Relaxed structures from a DFT study of these cases:
- W on Ga's site with added H near the interface of amorphous SiO2 on β-Ga2O3(-201)
- W on Ga's site near the interface of amorphous SiO2 on β-Ga2O3(-201)

They can include metastable forms and reference structures, such as a clean host or a free molecule. Learned potentials proposed many of the starting structures, and made any amorphous part.

A periodic cell (Ga59HO156Si33W, charge +2, net moment 2 μB), relaxed in r2SCAN:
250
Lattice="10.5862 0 0 0.3246 10.5813 0 0 0 27.0751" pbc="T T T"
Ga 4.09 6.828 0.283
Ga 7.994 0.61 0.353
Ga 10.264 2.904 0.62
Ga 1.756 4.774 0.684
O 9.775 1.126 0.848
O 3.504 5.177 0.885
O 5.811 7.176 0.892
O 8.053 9.412 0.89
O 8.973 6.556 1.061
O 2.062 0.353 1.223
O 1.409 3.055 1.161
Ga 6.374 8.846 1.238
O 10.759 8.899 1.266
O 6.952 1.655 1.412
O 3.028 8.005 1.37
O 4.114 2.4 1.48
O 6.3 4.499 1.47
O 5.142 10.118 1.513
O 9.086 3.864 1.598
O 0.84 5.97 1.722
Ga 4.56 4.106 2.219
Ga 0.143 0.093 2.27
Ga 5.32 1.23 2.309
Ga 7.447 3.251 2.296
Ga 6.584 6.129 2.331
Ga 9.031 8.461 2.256
Ga 2.474 2.106 2.408
Ga 1.477 7.559 2.413
Ga 3.509 9.624 2.372
Ga 9.698 5.466 2.532
O 7.188 8.013 2.96
O 0.789 1.521 3.34
O 1.698 9.321 3.325
O 9.52 10.056 3.271
O 2.99 3.677 3.435
O 5.091 5.693 3.413
O 10.034 7.294 3.428
O 3.486 0.75 3.45
O 5.789 2.896 3.455
O 7.964 5.335 3.465
O 6.348 0.152 3.644
O 8.519 2.305 3.689
O 4.49 8.566 3.673
O 10.69 4.415 3.802
O 2.298 6.562 3.816
Ga 8.032 0.617 4.151
Ga 10.229 2.691 4.192
Ga 1.842 4.83 4.22
Ga 4.033 6.889 4.243
Ga 6.157 9.083 4.171
Ga 5.601 3.088 5.25
Ga 1.54 9.422 5.202
Ga 3.405 0.951 5.279
Ga 7.8 5.198 5.288
Ga 9.96 7.3 5.277
O 5.077 1.431 5.89
O 7.279 3.554 5.914
O 1.029 7.784 5.897
O 3.199 9.863 5.863
O 0.06 0.026 6.035
O 9.438 5.681 6.001
O 8.756 8.486 6.03
O 5.999 9.189 6.022
O 7.889 0.705 6.054
O 2.257 2.147 6.09
O 10.092 2.808 6.09
O 4.457 4.255 6.101
O 1.689 4.924 6.109
O 6.623 6.39 6.064
O 3.871 7.04 6.106
Ga 7.162 7.977 6.954
Ga 9.408 10.037 7.034
Ga 6.095 0.375 7.084
Ga 0.711 1.553 7.083
Ga 8.317 2.433 7.066
Ga 2.907 3.664 7.108
Ga 10.54 4.521 7.091
Ga 5.067 5.783 7.094
Ga 2.113 6.664 7.066
Ga 4.226 8.816 7.081
O 9.504 1.206 8.105
O 3.297 5.419 8.12
O 5.483 7.561 8.068
O 2.717 8.189 8.136
O 7.612 9.656 8.054
O 4.879 10.343 8.127
O 6.792 1.849 8.204
O 1.112 3.315 8.169
O 8.985 3.924 8.212
O 0.566 6.051 8.165
O 1.71 0.499 8.344
O 10.419 8.95 8.29
O 3.912 2.614 8.394
O 6.103 4.718 8.363
O 8.212 6.853 8.49
Ga 1.543 9.398 8.85
Ga 10.055 7.272 8.874
Ga 3.392 0.939 8.979
Ga 5.591 3.039 8.964
Ga 7.783 5.026 8.966
H 7.703 7.399 9.211
Ga 5.197 7.699 9.893
Ga 7.408 9.934 9.885
Ga 9.362 1.347 9.951
Ga 0.948 3.445 10.036
Ga 3.129 5.527 9.964
O 7.022 8.101 10.282
O 9.14 10.25 10.407
O 4.823 5.995 10.469
O 0.416 1.797 10.61
O 2.62 3.901 10.637
O 2.028 6.792 10.744
O 9.832 7.353 10.736
O 4.204 8.938 10.707
O 1.343 9.437 10.696
O 5.967 0.377 10.844
O 3.159 1.154 10.804
O 5.594 3.218 10.833
O 7.621 5.131 10.852
O 10.337 4.606 10.964
O 8.313 2.267 11.307
Ga 10.269 9.226 11.61
Ga 0.576 6.16 11.731
W 7.979 7.04 11.717
Ga 5.687 4.88 11.799
Ga 2.702 8.381 11.752
Ga 1.508 0.724 11.918
Ga 6.433 1.845 12.005
Ga 3.543 2.809 12.031
Ga 8.784 4.043 12.026
Ga 4.662 10.48 11.98
O 8.658 8.735 12.48
O 6.309 6.508 12.582
O 10.402 0.175 12.657
O 2.946 10.006 12.706
O 4.771 1.6 12.814
O 4.194 4.43 12.864
O 0.679 7.846 12.853
O 1.945 2.305 12.956
O 1.451 5.136 13.042
O 3.641 7.272 12.997
Ga 9.142 1.375 13.066
O 8.951 5.947 13.065
O 6.994 3.727 13.201
O 5.716 9.375 13.181
O 7.469 0.751 13.387
O 9.712 3.081 13.398
Ga 7.467 9.54 13.64
Ga 3.105 5.691 13.687
Ga 0.874 3.525 13.798
Ga 5.319 7.682 13.751
O 7.379 7.843 14.544
Si 0.581 7.898 14.498
Si 8.426 6.586 14.573
Si 6.978 3.868 14.874
O 0.891 9.399 14.945
O 1.674 6.85 15.066
O 9.791 7.268 15.116
O 7.778 5.262 15.245
O 4.804 7.221 15.408
O 7.658 2.547 15.525
O 5.484 3.974 15.509
O 0.725 4.208 15.482
O 9.266 0.416 15.571
O 3.14 5.152 15.672
Si 1.503 5.502 16.001
Si 0.491 10.455 16.106
O 1.138 1.164 16.289
Si 8.107 1.261 16.399
O 3.219 2.784 16.407
Si 4.172 4.076 16.437
Si 4.831 8.022 16.782
O 3.883 9.361 16.838
O 6.866 0.321 16.853
O 6.366 8.47 17.124
Si 2.109 2.013 17.308
O 0.946 5.971 17.403
O 0.49 9.561 17.435
O 8.917 1.706 17.706
O 4.463 4.553 17.953
O 4.226 7.118 17.993
Si 6.747 9.78 17.992
O 3.018 1.06 18.211
O 8.115 4.136 18.172
O 1.291 2.975 18.323
Si 3.797 10.113 18.293
O 9.125 6.43 18.704
Si 4.858 5.894 18.83
O 6.459 6.106 18.783
Si 10.743 6.286 18.796
O 5.358 10.125 18.807
Si 8.456 2.72 18.869
Si 0.975 9.225 18.955
O 7.995 9.517 18.992
Si 7.889 5.454 19.099
O 2.567 9.451 19.14
O 0.726 7.68 19.321
O 7.072 2.191 19.531
Si 0.623 3.449 19.742
O 0.526 5.063 19.763
O 10.528 10.126 19.834
O 9.72 2.819 19.863
O 4.293 5.9 20.339
Si 8.982 9.796 20.264
O 7.876 4.965 20.636
Si 6.906 1.562 21.031
O 1.443 3.042 21.047
O 8.045 0.434 21.104
O 5.429 0.938 21.221
O 9.094 8.55 21.293
O 3.276 10.322 21.726
Si 7.278 4.35 22.022
Si 4.374 5.6 21.953
O 7.306 2.732 22.066
Si 4.125 0.825 22.174
O 5.717 4.73 22.174
O 3.527 2.301 22.309
Si 2.321 3.35 22.37
O 3.01 4.811 22.351
O 0.868 8.81 22.538
Si 9.808 8.661 22.754
Si 2.144 9.799 22.829
O 4.501 6.893 22.928
O 8.251 4.921 23.168
O 1.169 0.595 23.344
O 9.25 10.01 23.482
O 9.307 7.352 23.57
O 4.637 0.425 23.652
O 1.398 3.131 23.714
O 3.058 9.198 24.018
Si 8.252 6.229 24.12
O 6.717 6.654 24.249
Si 0.868 1.756 24.397
Si 5.196 7.158 24.403
O 9.873 1.623 24.735
Si 4.396 9.89 24.654
O 5.473 8.722 24.795
Si 8.962 0.25 24.869
O 7.64 0.716 25.648
O 8.701 5.813 25.605
O 4.252 6.581 25.573
O 1.593 1.486 25.846
O 9.907 9.715 25.903
O 4.045 10.559 26.095
O 0.235 7.24 26.316
O 1.79 9.407 26.329
Si 2.225 0.218 26.651
O 10.704 4.646 26.715
Si 0.36 8.799 26.679
Si 9.776 6.056 26.753

A periodic cell (Ga59HO156Si33W, charge +2, net moment 2 μB), relaxed in r2SCAN:
250
Lattice="10.5862 0 0 0.3246 10.5813 0 0 0 27.0751" pbc="T T T"
Ga 4.102 6.823 0.288
Ga 8.001 0.594 0.359
Ga 10.269 2.892 0.621
Ga 1.765 4.761 0.681
O 9.784 1.112 0.847
O 3.514 5.165 0.869
O 5.822 7.166 0.901
O 8.058 9.396 0.892
O 8.982 6.543 1.057
O 2.07 0.337 1.228
O 1.419 3.039 1.151
Ga 6.382 8.835 1.275
O 10.772 8.885 1.265
O 6.958 1.631 1.424
O 3.042 7.992 1.382
O 4.12 2.382 1.482
O 6.302 4.479 1.468
O 5.145 10.105 1.522
O 9.087 3.851 1.591
O 0.847 5.958 1.713
Ga 4.562 4.09 2.214
Ga 0.154 0.081 2.268
Ga 5.323 1.211 2.324
Ga 7.451 3.236 2.296
Ga 6.588 6.11 2.33
Ga 9.041 8.447 2.254
Ga 2.477 2.092 2.407
Ga 1.482 7.545 2.413
Ga 3.524 9.607 2.392
Ga 9.703 5.452 2.529
O 7.202 7.996 2.969
O 0.794 1.51 3.339
O 1.709 9.308 3.327
O 9.53 10.044 3.267
O 2.993 3.666 3.431
O 5.093 5.674 3.41
O 10.044 7.28 3.421
O 3.489 0.739 3.456
O 5.791 2.874 3.457
O 7.965 5.316 3.458
O 6.35 0.116 3.658
O 8.521 2.292 3.688
O 4.516 8.552 3.69
O 10.702 4.393 3.782
O 2.302 6.548 3.815
Ga 8.034 0.602 4.142
Ga 10.231 2.678 4.192
Ga 1.845 4.817 4.221
Ga 4.038 6.874 4.241
Ga 6.19 9.043 4.221
Ga 5.596 3.072 5.25
Ga 1.541 9.412 5.2
Ga 3.402 0.94 5.283
Ga 7.787 5.197 5.283
Ga 9.95 7.295 5.27
O 5.074 1.415 5.897
O 7.269 3.55 5.915
O 1.021 7.778 5.894
O 3.198 9.852 5.867
O 0.061 0.023 6.024
O 7.89 0.697 6.044
O 9.448 5.654 5.955
O 8.745 8.476 6.018
O 2.252 2.137 6.092
O 10.086 2.803 6.089
O 4.449 4.237 6.102
O 1.683 4.912 6.109
O 6.606 6.382 6.058
O 3.857 7.023 6.103
O 6.02 9.148 6.064
Ga 9.403 10.024 7.007
Ga 6.099 0.337 7.067
Ga 0.699 1.549 7.074
Ga 8.312 2.43 7.061
Ga 2.893 3.659 7.103
Ga 10.519 4.527 7.1
Ga 5.057 5.774 7.079
Ga 2.094 6.657 7.067
Ga 7.212 7.904 7.074
Ga 4.238 8.796 7.068
O 9.497 1.2 8.098
O 3.286 5.411 8.123
O 5.455 7.543 8.077
O 2.713 8.181 8.134
O 7.617 9.654 8.053
O 4.874 10.328 8.134
O 6.792 1.829 8.189
O 1.095 3.312 8.171
O 8.959 3.915 8.223
O 0.553 6.059 8.163
O 1.692 0.497 8.343
O 10.398 8.963 8.284
O 3.899 2.612 8.394
O 6.072 4.728 8.378
O 8.218 6.834 8.396
Ga 9.953 7.272 8.795
Ga 1.523 9.386 8.82
Ga 5.598 3.027 8.912
Ga 7.773 5.122 8.88
Ga 3.38 0.932 8.954
Ga 9.33 1.345 9.929
Ga 5.153 7.721 9.87
Ga 7.383 9.898 9.859
Ga 0.909 3.445 10.028
Ga 3.094 5.53 9.951
O 6.883 8.167 10.435
O 9.09 10.265 10.441
O 4.78 6.029 10.514
O 0.371 1.804 10.624
O 2.584 3.904 10.638
O 1.994 6.785 10.742
O 9.824 7.356 10.699
O 4.137 8.944 10.693
O 1.311 9.457 10.676
O 5.932 0.365 10.801
O 3.124 1.157 10.788
O 5.604 3.194 10.79
O 7.577 5.201 10.852
O 10.289 4.599 10.964
O 8.282 2.274 11.311
W 7.978 7.079 11.598
Ga 10.244 9.226 11.582
Ga 5.643 4.839 11.701
Ga 0.523 6.165 11.712
Ga 2.629 8.392 11.713
Ga 1.475 0.717 11.908
Ga 4.627 10.488 11.917
Ga 6.414 1.803 11.952
Ga 3.504 2.79 12.01
Ga 8.752 4.058 12.031
O 8.657 8.675 12.484
O 10.379 0.16 12.661
O 2.931 10.004 12.697
O 4.758 1.599 12.78
O 4.185 4.409 12.832
O 6.197 6.448 12.758
O 0.684 7.866 12.84
Ga 9.121 1.378 13.019
O 1.921 2.295 12.957
O 1.413 5.13 13.02
O 8.961 5.999 13.039
O 3.549 7.278 12.985
O 7.006 3.776 13.203
O 5.712 9.405 13.158
O 7.461 0.72 13.365
O 9.687 3.081 13.397
H 6.543 5.99 13.541
Ga 3.075 5.653 13.634
Ga 7.473 9.511 13.651
Ga 0.848 3.522 13.79
Ga 5.093 7.846 13.774
Si 0.631 7.914 14.485
Si 8.5 6.619 14.566
O 7.433 7.853 14.565
Si 7.014 3.865 14.878
O 0.942 9.411 14.946
O 1.719 6.853 15.044
O 9.859 7.271 15.131
O 7.786 5.296 15.208
O 4.811 7.269 15.426
O 7.696 2.545 15.515
O 5.519 3.979 15.508
O 0.741 4.223 15.472
O 9.288 0.401 15.582
O 3.168 5.146 15.641
Si 1.533 5.511 15.986
Si 0.521 10.46 16.107
O 1.159 1.174 16.295
Si 8.136 1.257 16.401
O 3.244 2.786 16.409
Si 4.195 4.08 16.426
Si 4.851 8.051 16.816
O 6.883 0.335 16.858
O 3.907 9.39 16.857
O 6.387 8.487 17.147
Si 2.127 2.027 17.314
O 0.988 5.984 17.392
O 0.527 9.565 17.435
O 8.939 1.714 17.707
O 4.481 4.568 17.939
O 4.242 7.13 18.004
Si 6.77 9.802 18.009
O 3.031 1.081 18.231
O 8.115 4.136 18.161
O 1.306 2.992 18.321
Si 3.818 10.138 18.316
O 9.148 6.427 18.673
Si 4.877 5.899 18.83
O 6.478 6.116 18.772
Si 10.768 6.294 18.779
O 5.381 10.15 18.822
Si 8.466 2.726 18.868
Si 1.001 9.232 18.957
O 8.021 9.538 19.002
Si 7.908 5.46 19.086
O 2.593 9.459 19.152
O 0.743 7.687 19.314
O 7.089 2.187 19.534
Si 0.636 3.463 19.742
O 0.545 5.076 19.753
O 10.558 10.136 19.832
O 9.732 2.837 19.858
O 4.312 5.896 20.336
Si 9.014 9.809 20.273
O 7.896 4.975 20.623
Si 6.937 1.566 21.041
O 8.089 0.452 21.111
O 1.442 3.059 21.053
O 5.472 0.92 21.248
O 9.122 8.559 21.294
O 3.312 10.315 21.728
Si 7.304 4.363 22.014
Si 4.395 5.601 21.954
O 7.334 2.745 22.063
Si 4.148 0.83 22.178
O 5.742 4.735 22.166
O 3.552 2.31 22.254
Si 2.343 3.352 22.365
O 3.031 4.813 22.351
O 0.896 8.808 22.533
Si 9.837 8.665 22.758
Si 2.172 9.797 22.828
O 4.522 6.897 22.922
O 8.28 4.935 23.154
O 1.194 0.598 23.325
O 9.282 10.017 23.483
O 9.33 7.358 23.571
O 4.621 0.471 23.679
O 1.442 3.122 23.72
O 3.079 9.201 24.022
Si 8.274 6.234 24.118
O 6.737 6.652 24.242
Si 0.906 1.746 24.399
Si 5.221 7.172 24.394
O 9.912 1.616 24.746
O 5.513 8.742 24.745
Si 4.416 9.896 24.658
Si 8.992 0.249 24.877
O 7.668 0.718 25.65
O 8.718 5.808 25.599
O 4.276 6.616 25.572
O 1.639 1.462 25.838
O 9.924 9.702 25.903
O 4.073 10.522 26.117
O 0.249 7.226 26.313
O 1.807 9.39 26.33
Si 2.249 0.194 26.66
O 10.712 4.631 26.71
Si 0.376 8.784 26.68
Si 9.79 6.044 26.753

A periodic cell (Ga59HO156Si33W, charge +2, net moment 2 μB), relaxed in r2SCAN:
250
Lattice="10.5862 0 0 0.3246 10.5813 0 0 0 27.0751" pbc="T T T"
Ga 4.103 6.827 0.293
Ga 8.003 0.596 0.362
Ga 10.273 2.892 0.624
Ga 1.765 4.765 0.683
O 9.787 1.112 0.849
O 3.515 5.168 0.873
O 5.825 7.17 0.902
O 8.062 9.398 0.899
O 8.979 6.538 1.06
O 2.073 0.336 1.23
O 1.423 3.041 1.15
Ga 6.385 8.838 1.28
O 10.77 8.885 1.27
O 6.962 1.634 1.428
O 3.046 7.995 1.389
O 4.124 2.385 1.484
O 6.308 4.481 1.468
O 5.149 10.11 1.523
O 9.093 3.85 1.597
O 0.851 5.963 1.719
Ga 4.567 4.094 2.214
Ga 0.158 0.084 2.272
Ga 5.327 1.215 2.327
Ga 7.455 3.238 2.3
Ga 6.596 6.112 2.329
Ga 9.043 8.455 2.264
Ga 2.482 2.097 2.408
Ga 1.487 7.549 2.418
Ga 3.529 9.612 2.395
Ga 9.707 5.456 2.532
O 7.205 7.999 2.974
O 0.798 1.514 3.34
O 1.713 9.313 3.332
O 9.534 10.05 3.276
O 2.996 3.672 3.429
O 5.098 5.679 3.407
O 10.046 7.286 3.428
O 3.495 0.744 3.459
O 5.796 2.878 3.46
O 7.97 5.319 3.461
O 6.356 0.121 3.664
O 8.526 2.296 3.692
O 4.521 8.557 3.694
O 10.706 4.399 3.786
O 2.308 6.555 3.821
Ga 8.038 0.608 4.15
Ga 10.236 2.684 4.192
Ga 1.851 4.823 4.223
Ga 4.046 6.878 4.242
Ga 6.194 9.047 4.227
Ga 1.554 9.418 5.205
Ga 3.415 0.946 5.286
Ga 5.605 3.082 5.252
Ga 7.797 5.205 5.287
Ga 9.958 7.305 5.278
O 5.085 1.425 5.902
O 7.279 3.556 5.915
O 1.029 7.787 5.904
O 3.212 9.859 5.874
O 0.073 0.024 6.037
O 9.457 5.663 5.961
O 8.759 8.486 6.041
O 7.896 0.707 6.055
O 2.266 2.148 6.089
O 10.098 2.807 6.088
O 4.454 4.249 6.092
O 1.689 4.922 6.11
O 6.619 6.394 6.059
O 3.875 7.031 6.104
O 6.034 9.159 6.071
Ga 9.412 10.036 7.024
Ga 6.109 0.354 7.076
Ga 0.714 1.559 7.071
Ga 8.319 2.441 7.065
Ga 2.909 3.667 7.105
Ga 10.532 4.534 7.1
Ga 5.071 5.779 7.079
Ga 2.109 6.661 7.065
Ga 7.22 7.914 7.086
Ga 4.259 8.802 7.073
O 9.508 1.206 8.097
O 3.295 5.417 8.117
O 5.478 7.553 8.082
O 2.734 8.183 8.127
O 7.621 9.676 8.074
O 4.891 10.34 8.146
O 6.802 1.842 8.219
O 1.113 3.321 8.168
O 8.977 3.919 8.219
O 0.564 6.069 8.174
O 1.711 0.51 8.338
O 10.406 8.974 8.312
O 3.916 2.624 8.4
O 6.087 4.724 8.359
O 8.224 6.841 8.409
Ga 9.958 7.276 8.799
Ga 1.552 9.393 8.793
Ga 7.782 5.12 8.879
Ga 3.396 0.946 8.966
Ga 5.604 3.047 8.957
Ga 9.338 1.383 9.92
Ga 3.123 5.55 9.948
Ga 5.216 7.725 9.887
Ga 7.359 9.99 9.868
Ga 0.94 3.463 10.023
O 9.089 10.297 10.446
O 4.806 6.032 10.483
O 6.935 8.251 10.465
O 0.385 1.824 10.614
O 2.604 3.932 10.644
O 1.373 9.454 10.648
O 9.793 7.399 10.729
O 4.201 8.961 10.702
O 3.141 1.181 10.796
O 5.576 3.252 10.833
O 7.628 5.158 10.813
O 2.025 6.811 10.75
O 5.942 0.441 10.854
O 10.338 4.633 10.96
O 8.299 2.29 11.299
Ga 10.305 9.27 11.473
W 7.943 7.043 11.579
Ga 0.578 6.171 11.72
Ga 2.712 8.396 11.727
Ga 5.668 4.913 11.78
Ga 1.503 0.748 11.906
Ga 6.399 1.905 12.017
Ga 3.528 2.833 12.018
Ga 8.777 4.075 12.008
Ga 4.639 10.512 11.954
O 10.394 0.166 12.625
O 6.331 6.505 12.594
O 8.71 8.814 12.594
O 2.928 10.02 12.692
O 4.741 1.62 12.825
O 0.655 7.859 12.844
O 4.191 4.444 12.866
Ga 9.131 1.389 12.968
O 1.931 2.321 12.95
O 8.906 5.952 13.009
O 3.618 7.282 13.004
O 1.432 5.155 13.055
O 6.972 3.706 13.198
O 5.66 9.393 13.204
H 9.217 8.406 13.314
O 7.46 0.782 13.388
O 9.696 3.087 13.377
Ga 3.097 5.688 13.683
Ga 5.305 7.668 13.725
Ga 7.349 9.636 13.742
Ga 0.851 3.533 13.787
Si 8.394 6.566 14.523
Si 0.619 7.898 14.491
O 7.382 7.867 14.514
Si 6.967 3.849 14.866
O 0.908 9.401 14.937
O 9.764 7.31 15.014
O 1.671 6.843 15.089
O 7.765 5.256 15.223
O 4.822 7.203 15.394
O 7.661 2.542 15.53
O 5.479 3.956 15.514
O 0.711 4.204 15.478
O 9.261 0.382 15.584
O 3.135 5.139 15.675
Si 1.502 5.482 16.009
Si 0.492 10.44 16.112
O 1.128 1.151 16.307
Si 8.109 1.248 16.395
O 3.207 2.773 16.414
Si 4.167 4.061 16.44
O 6.862 0.294 16.819
Si 4.84 8.003 16.77
O 3.897 9.346 16.824
O 6.376 8.45 17.113
Si 2.106 1.998 17.321
O 0.935 5.956 17.405
O 0.502 9.521 17.424
O 8.9 1.686 17.713
O 4.46 4.538 17.955
O 4.228 7.101 17.978
Si 6.755 9.762 17.98
O 3.024 1.041 18.209
O 8.107 4.125 18.166
O 1.29 2.957 18.34
Si 3.805 10.093 18.283
O 9.12 6.42 18.699
Si 4.855 5.882 18.828
O 6.457 6.096 18.779
Si 10.737 6.271 18.802
O 5.368 10.108 18.794
Si 8.439 2.709 18.869
Si 0.985 9.202 18.949
O 8.007 9.516 18.977
Si 7.885 5.441 19.096
O 2.579 9.424 19.126
O 0.729 7.661 19.327
O 7.054 2.185 19.532
Si 0.608 3.433 19.753
O 0.514 5.047 19.766
O 10.542 10.114 19.817
O 9.704 2.806 19.861
O 4.289 5.894 20.334
Si 8.995 9.792 20.254
O 7.875 4.95 20.631
Si 6.909 1.547 21.033
O 8.069 0.439 21.085
O 1.409 3.034 21.068
O 5.449 0.891 21.236
O 9.1 8.55 21.286
O 3.285 10.298 21.721
Si 7.278 4.339 22.02
Si 4.373 5.589 21.95
O 7.303 2.72 22.066
Si 4.124 0.813 22.166
O 3.536 2.297 22.236
O 5.717 4.718 22.163
O 3.009 4.8 22.344
Si 2.326 3.336 22.365
O 0.871 8.798 22.532
Si 9.811 8.655 22.753
Si 2.15 9.783 22.826
O 4.502 6.881 22.923
O 8.254 4.912 23.162
O 1.178 0.586 23.327
O 9.258 10.006 23.482
O 9.304 7.345 23.56
O 4.594 0.462 23.67
O 1.438 3.108 23.728
O 3.059 9.188 24.02
Si 8.256 6.218 24.118
O 6.719 6.634 24.248
Si 0.894 1.733 24.402
Si 5.205 7.162 24.392
O 9.899 1.608 24.743
O 5.501 8.734 24.727
Si 4.399 9.885 24.651
Si 8.979 0.24 24.876
O 8.711 5.8 25.598
O 4.262 6.618 25.577
O 7.659 0.709 25.654
O 1.626 1.45 25.841
O 9.922 9.698 25.9
O 4.065 10.51 26.112
O 0.239 7.224 26.315
O 1.803 9.38 26.338
Si 2.245 0.186 26.662
O 10.711 4.631 26.714
Si 0.369 8.781 26.683
Si 9.782 6.04 26.753
